{"formula": "α-cristobalite SiO2(101) with 4.9 single silanols per nm²", "case": "band of the Si-O stretch of OH bonded to Si (mixed with the bend of OH bonded to Si; motion of the slab's own bonds; 3 modes per cell) at the reacting site before the step Hf-O-H* + HfCl4 → Hf-O-HfCl3* + HCl (earlier: HfCl4 binds at O-H and loses Cl as HCl, then H2O replaces the grafted group's Cl with OH, releasing HCl (three times)), 1.6 nm² cell", "xc": "PBEsol", "remark": "such values missed their lab check in r2SCAN+rVV10", "intensity-weighted band centre (harmonic) [cm-1]": 930}
{"formula": "dimerized Si(100) slab (2×1 reconstruction, one terminal H per dimer atom)", "case": "band of the bend of SiH bonded to three Si (4 modes per cell) at the reacting site before the step Si-H* + HfBr4 → Si-HfBr3* + HBr, supercell cross-section 1.2 nm²", "xc": "rev-vdW-DF2", "intensity-weighted band centre (harmonic) [cm-1]": 592}
{"formula": "β-Si3N4(0001) with 6.0 NH2 and 6.0 NH per nm²", "case": "band of the bend of CH bonded to two C and Hf (the 4th highest in wavenumber of 5 such; 5 modes per cell) at the reacting site after the step N-H* + Hf(MeCp)2Me(OMe) → N-Hf(MeCp)2(OMe)* + CH4, 1.5 nm² cell", "xc": "rev-vdW-DF2", "remark": "such values missed their lab check in r2SCAN+rVV10; the product may have lower forms", "intensity-weighted band centre (harmonic) [cm-1]": 867}